PBEsol ΔSCF on HSE06 geometries gives a Si atom (bonded to 1 N at 1.88 Å and 2 C at 2.03 to 2.05 Å; 0.0 Å from the defect's centre; 0.4 Å into the 4H-SiC from the interface) at a Si dangling bond (backed by two C and one N) (charge -1; 0.4 Å into the 4H-SiC from the interface) in a stack of model of the nitrided SiO₂–4H-SiC(112̄0) interface (remark: atoms' shifts narrowly missed their lab check; one small model of the interface; the frozen core made Si's shifts 12% too large in test molecules) a Si 2p core-level shift relative to the mean binding energy inside defect-free 4H-SiC of -1.50 eV, a Si 2p initial-state shift with respect to the average binding energy in the interior of the 4H-SiC without the defect of -1.60 eV and a screening term in ΔE_B(Si 2p), with the mean line inside the defect-free 4H-SiC taken as zero of 0.10 eV.
PBEsol gives Al-segregated Mo(110)/3C-SiC(111) coincidence interface, Si-terminated (1 solute per 0.84 nm², 6:5 surface unit cell match, twist angle 19.5°, SiC strain 2.3% and 0.2%) (remark: the same calculation in r2SCAN missed its lab check; an idealized interface, with no sites tried inside the SiC) a change in ideal work of separation per segregant atom, Rice-Wang thermodynamic model, segregant on the Mo fracture surface (negative if embrittling) of -1.06 eV.
LAK on r²SCAN geometries predicts that an O atom (bonded to 1 In, 2 Ga and 1 Zn; 2.69 Å from the defect) at an O vacancy holding one H (charge -1; as H on metal; the missing O was bonded to 2 Ga and 1 Zn; nearest metals Ga at 1.9 Å, Zn at 2.1 Å, Ga at 2.7 Å, Ga at 3.1 Å and Zn at 3.4 Å) in am-InGaZnO₄ (remark: such values missed their lab check; a learned potential made the glass; it may ionize in a larger cell; metals trap two of the electrons, and in HSE06 such forms are almost never as stable as charge +1) has a ¹⁷O quadrupole coupling constant (C_Q) of 2.98 MHz.
r²SCAN+rVV10 predicts that the reaction Hf(NMe2)4 → Hf(NMe2)3* + NMe2* (dissociative adsorption) on bare wz-ZnO(101̄0) surface (slab model with a 1.34 nm² lateral cell) has a d(Hf-O) of the new bond, product of 2.11 Å and a d(N-Zn) of the new bond, product of 1.91 Å.